a-SiO<sub>2</sub> after densification, one Ne atom, at rest in the deepest energy well of a single cell, centered 2.8 Å from the closest atom of the undisturbed matrix, with a closest contact of 2.83 Å between Ne and O by r2SCAN+rVV10 (remark: the glass is a bond-switching model) -> highest harmonic eigenfrequency of the guest with the glass immobilised 110 cm-1, 2nd highest harmonic frequency of the guest (host atoms fixed) 80 cm-1, 3rd highest harmonic frequency from the guest-only partial Hessian 50 cm-1
methylated silica glass (SiCOH) with equal numbers of methyl groups and Si atoms (simulation cell Si<sub>22</sub>C<sub>22</sub>O<sub>33</sub>H<sub>66</sub>), one CH4 molecule, at rest in the lowest-energy site of one cell, centered 2.07 Å from the nearest atom of the pristine glass, shortest H–H contact 2.50 Å by r2SCAN+rVV10 (remark: the glass is a bond-switching model) -> 13th highest harmonic eigenfrequency of the guest with the glass immobilised 90 cm-1, 14th highest harmonic eigenfrequency of the guest with the glass immobilised 90 cm-1, 15th highest harmonic eigenfrequency of the guest with the glass immobilised 80 cm-1
methyl-terminated OSG (SiCOH) with Me/Si ≈ 0.67 (Si<sub>27</sub>C<sub>18</sub>O<sub>45</sub>H<sub>54</sub> cell), one HCl molecule, one cell's bottleneck site, center-to-nearest-atom distance 1.82 Å in the unperturbed glass, closest contact pair H/H at 2.24 Å, evaluated at the saddle point by r2SCAN+rVV10 (remark: the glass is a bond-switching model; a lower path may be missing) -> highest harmonic eigenfrequency of the guest with the glass immobilised 2880 cm-1, 2nd highest harmonic frequency of the guest (host atoms fixed) 440 cm-1, 3rd highest harmonic frequency from the guest-only partial Hessian 120 cm-1, 4th highest harmonic eigenfrequency of the guest with the glass immobilised 110 cm-1, 5th highest harmonic eigenfrequency of the guest with the glass immobilised 100 cm-1
BPSG with an atomic ratio B:P:Si = 3:2:14 (modeled as Si<sub>28</sub>B<sub>6</sub>P<sub>4</sub>O<sub>75</sub>), one CO2 molecule, transition-state geometry, one cell's bottleneck, ring composition 8 Si, 1 B, 2 P, 11 O, center 1.85 Å from the nearest unperturbed host atom, shortest guest–host distance 2.52 Å (C–O) by r2SCAN+rVV10 (remark: the glass is a bond-switching model) -> highest harmonic eigenfrequency of the guest with the glass immobilised 2420 cm-1, 2nd highest harmonic frequency of the guest (host atoms fixed) 1360 cm-1, 3rd highest harmonic frequency from the guest-only partial Hessian 640 cm-1, 4th highest harmonic eigenfrequency of the guest with the glass immobilised 600 cm-1, 5th highest harmonic eigenfrequency of the guest with the glass immobilised 260 cm-1, 6th highest harmonic eigenfrequency of the guest with the glass immobilised 220 cm-1